DFT results

compound, case, functional, result, experimental value
A-type cerous oxide(0001) surface, film 5.9 angstroms in thickness, PBEsol, magnetization M 0.40 μB/atom, -
face-centered cubic magnesium metal(311) surface, film 8.1 angstroms in thickness, r2SCAN+D4, calculated band-gap energy 0.00 eV, "bulk Mg (hex, P63/mmc): band gap = 0 eV (a metal, no gap)"